Calculated properties

Ga5Al3P5As3 [P1], neutral Ga-site vacancy (V_Ga) (site 1 of 5), cell size N_atoms = 32; DFT-r2SCAN (remark: doubtful: the moment doesn't fit the electron count, so bands are partly filled on this k-mesh); net spin magnetization integrated over the cell 0.556 Bohr magnetons; largest atomic spin magnetic moment 0.110 Bohr magnetons
HfZrZn4 [F-43m], Ga substituting for Zn, 1 in 16; PET-MAD-S 1.6 (machine-learned potential); substitutional energy -0.57 eV
HgZn2SeTe2 [P3m1], neutral interstitial Cu (Cu_i), 36-atom supercell, referenced to the pure elements; vdW-DF-cx (remark: doubtful: it includes the strain energy of another functional's geometry); defect formation energy 1.74 eV
YbAl2Ge2 [P-3m1], (0001) surface, 6.7 Å thick; r2SCAN+SOC; surface energy per unit area 0.92 J m⁻²
InAlTe2 [R3m], (11-20) surface, 8.1 Å film; DFT-HSE06; theoretical minimum direct band gap 0.819 eV
La4PtZn3 [P4/mmm]; DFT-r2SCAN; lattice parameter a 3.744 Å; cell parameter along the c axis 14.83 Å
YGaI4 [C2/m], neutral O interstitial, 36-atom cell, from the pure elements; SevenNet-0 (machine-learned potential) (remark: doubtful: it includes the strain energy of another functional's geometry); defect formation energy -2.21 eV
Ba8AuIn2 [C2/m], (001) surface, 7.6 Å thick; DFT-PBEsol; electronic density of states near the Fermi level (within about 0.2 eV) 1.151 states/eV per atom